Computed values

Compound  Space group  Method  Remark  Magnetic moment [μB per atom]
BaCu2O4  Imma  r2SCAN+U  -  0.00
Lu₂YC  P3m1, no. 156  r2SCAN+D4  the magnetic order is undecided  0.00
Co₃₆IrB₃₅  P1, no. 1  r2SCAN meta-GGA  the magnetic order is undecided  0.02
Ba7Sr6Cd(O2)14  P-1  r2SCAN meta-GGA  -  0.00
CaIn₃  Pm3̄m, no. 221  MS2  -  0.00
RbSc₃Zr₂N₆  P3̄m1, no. 164  r2SCAN meta-GGA  -  0.00
Zr₃Te₂  I4/mmm, no. 139  optB86b-vdW  -  0.00
Zn₈TlAl₇As₈S₈  R3m, no. 160  r2SCANh  -  0.00
Sc₂TiTa₂N₅  R3̄m, no. 166  r2SCAN meta-GGA  the magnetic order is undecided  0.08
SrMn₄S₅  R3̄m, no. 166  r2SCAN+rVV10  -  0.00
Tl₂HfO₃  Pnma, no. 62  r2SCAN meta-GGA  -  0.00
LiMg₂CdAlS₅  C2, no. 5  r2SCAN+rVV10  -  0.00
WSiO₅  P4/n, no. 85  r2SCAN+U  -  0.00
DyRh2B2  I4/mmm  r2SCAN meta-GGA  4f moments left out  0.00
Sc₃AlC₃  Pnma, no. 62  r2SCAN meta-GGA  -  0.00
Li₂ZnZr₂N₄  Pm, no. 6  HSE06 hybrid DFT  -  0.00